Simulation summary

| Formula | Case | Method | Remark | Result |
|---|---|---|---|---|
| interstitial carbon near the 4H-SiC(1-100)/SiO2 interface | 0.9 Å into the 4H-SiC from interface 1, bonded to 3 C at charge +2, bonded to 3 C + 1 Si at charge -4 | HSE06 | one site in one model; the defect moves or rebonds away from this site | net spin magnetic moment in charge state +1 1 μB; minimum bond length at the C atom (C–C bond), charge state +1 1.473 Å; IAO partial charge on C (charge state +1) 0.19 e; max. Hirshfeld spin per atom (Si, q = +1) 0.54 μB |
| one Br atom on free-standing monolayer h-BN with a divacancy | saddle-point configuration for penetration | RPBE-D3(0) on r2SCAN+rVV10 geometries | bonds of the sheet break open | total spin moment Ms 1 μB |
| V_O–N complex (2 N in place of 2 O next to the vacancy) near the a-SiO2/a-InGaZnO4 interface in model 2 | 0.4 Å into the a-SiO2 from interface 1 | HSE06 | one site in one model | net spin magnetic moment in charge state +1 1 μB; max. Hirshfeld spin per atom (N, q = +1) 0.72 μB |
| interstitial H near the Al2O3/GaN(0001) interface | 3.5 Å from interface 2 toward the GaN bulk, N-polar GaN(000-1) in contact with Al2O3, +1 charge state bonded to 1 N, -1 charge state bonded to 3 Ga | HSE06 | one site in one model; the H stays a proton, with its electrons on the stack's own atoms | net spin magnetic moment in charge state 0 1 μB; shortest bond distance from the H atom, to a neighbouring N, charge state 0 1.042 Å; IAO partial charge on H (charge state 0) 0.21 e; max. Hirshfeld spin per atom (Ga, q = 0) 0.31 μB |